DFT results

| Formula | Symmetry | System | Theory | Result |
|---|---|---|---|---|
| AgScSe₂ | P2₁2₁2₁ | - | optPBE-vdW | calculated min. direct gap 0.861 eV |
| Rh2NiSn | Fm-3m | - | optPBE-vdW | mean density of states in a window of roughly ±0.2 eV centred on E_F 1.278 states/eV per atom; mean Fermi velocity ⟨v_F⟩ 1.878 10⁵ m/s; DOS spin polarization near E_F -68.27 %; highest spin magnetic moment among all atomic sites 0.575 μ_B |
| PbS | P6₃/mmc | indium on the lead site, substituted fraction x = 1/18 | r2SCAN | lattice constant a 4.104 Å; c 7.357 Å; ⟨d_NN⟩ (dopant site, 6-fold coordination) 2.708 Å; per-atom volume change ΔV/V_0 -0.599 % |
| CaCuSTe₂Y | Cmcm | bismuth on the tellurium site, substituted fraction x = 1/12 | vdW-DF2 | calculated highest occupied to lowest unoccupied eigenvalue gap 0.000 eV |
| AlGe₂La(001) surface | Cmcm | 11.8 Å thick | HSE06 | calculated E_gap 0.00 eV |
| Gd₂InPd₂(100) surface | P4/mbm | 3.8 Å thick | r2SCAN | specific surface energy 1.30 J/m^2 |
| TiMoC | I41md | (110) surface, 4.5 Å film | PBEsol | specific surface energy 3.01 J/m^2 |
| OPoSr₂(100) surface | P4/nmm | 9.6 Å thick | r²SCAN+D3(BJ) | electron affinity (EA) 2.02 eV |